Computed values

V_O× (next to 1 Ge) in Li₂CdGeO₄ (C222₁) (32 atoms per supercell) was studied in HSE06@PBE, where its theoretical largest gap near E_F equals 3.417 eV and its theoretical E_LUMO − E_HOMO equals 3.417 eV.

ordered Ge₁.₅Si₁.₅N₄ (C2) was studied in GGA-PBEsol, where its theoretical largest gap near E_F equals 2.730 eV and its theoretical E_LUMO − E_HOMO equals 2.730 eV.

Within PBE0@PBE, t-HfO₂ is found to have a theoretical largest gap near E_F of 7.207 eV and a theoretical E_LUMO − E_HOMO of 7.207 eV. In experiments on HfO2 (phase not stated), the band gap is 5.8 eV (approximate value).

Within PBE+D3(BJ), Mg₂SnGeO₆ (R3) is found to have a theoretical largest gap near E_F of 2.963 eV and a theoretical E_LUMO − E_HOMO of 2.963 eV.

Within HSE, Ga_C (2-fold site) in rhombohedral B₄C (R3̄m) (1 in every 12 substituted) (remark: doubtful) is found to have a theoretical largest gap near E_F of 0.812 eV, a net spin magnetic moment per cell of 0.000 Bohr magnetons and a largest local spin magnetic moment μ_spin of 0.000 Bohr magnetons. When undoped B4C (R-3m) is measured, the band gap is 2.09 eV (optical measurements).

B substituting for Ge (site 3 of 5) in SiGe5N8 (Pm) (1 in 10) was studied in AM05, where its theoretical largest gap near E_F equals 2.779 eV and its theoretical E_LUMO − E_HOMO equals 0.000 eV.

K₄ZnPAs (R3m) was studied in GGA-PBEsol, where its theoretical largest gap near E_F equals 0.859 eV and its theoretical E_LUMO − E_HOMO equals 0.859 eV.

Within optB88-vdW, V_Ti× (site 2 of 2) in ordered Hf₀.₂₅Ti₀.₇₅O₂ (Cmmm) (24 atoms per supercell) (remark: doubtful: the moment doesn't fit the electron count, so bands are partly filled on this k-mesh) is found to have a theoretical largest gap near E_F of 2.071 eV and a theoretical E_LUMO − E_HOMO of 0.000 eV.